Simulation summary

triclinic ReCaBa₂O₆ (P-1), (2 1 1) surface plane, outermost layer O, subsurface O and Ba₂CaReO₂ | DFT-r2SCAN | E_surf 1.02 J/m^2
Ni3Sn-type lanthanum trialuminide (P6₃/mmc), (10-10) surface plane, outermost layer La, subsurface Al | DFT-r2SCAN | E_surf 1.02 J/m^2
Sc2RuIn (P4/mmm), (101) surface, ending in half a plane of Ru over Sc | DFT-r2SCAN | E_surf 1.64 J/m^2
cubic IrSrP (P2₁3), (1 0 0) surface plane, outermost layer P, subsurface Sr | DFT-r2SCAN | E_surf 1.30 J/m^2